First-principles data

DFT (PBEsol) predicts that the (100) AgCd2GaS4 surface (I-42m) (8.6 Å film) has an electron affinity of 4.81 eV.

DFT (r2SCAN) gives the (010) KHO surface (P21/c) (9.8 Å film) an electron affinity of 0.64 eV.

r2SCAN+D3(BJ)-ATM predicts that a nanosheet of AlPSiS (P3m1) (3 layers) (remark: doubtful) has an electron affinity of 6.14 eV.

HSE06@PBE gives a nanosheet of W2SnS4Se2 (Cm) (1 layer) (remark: doubtful) an electron affinity of 4.76 eV.

DFT (PBEsol) gives the (010) Bi4S5Se surface (C2/m) (4.0 Å film) an electron affinity of 4.18 eV.

hybrid DFT (HSE06) gives a sheet of Ga4Te2SeS an electron affinity of 3.70 eV.

DFT-LDA predicts that the (11-20) CaZnPH surface (R-3m) (8.0 Å film) has an electron affinity of 2.76 eV.

DFT-LDA gives a nanosheet of PbCdBr2I2 (C2/m) (4 layers) an electron affinity of 4.30 eV.